When In0.25Al0.125Ga0.625As/Al0.375Ga0.625As on GaAs(001) is calculated with HSE06+SOC, the electron barrier from the first layer into the second is 0.409 eV, the hole barrier from the first layer into the second is 0.248 eV, the calculated first layer's gap is 1.16 eV and the calculated second layer's gap is 1.81 eV.

When the In0.5Ga0.5P/In0.6875Al0.3125P interface on GaAs(001) is calculated with HSE06+SOC, the electron barrier from the first layer into the second is 0.122 eV, the hole barrier from the first layer into the second is 0.0743 eV, the calculated first layer's gap is 1.94 eV and the calculated second layer's gap is 2.14 eV.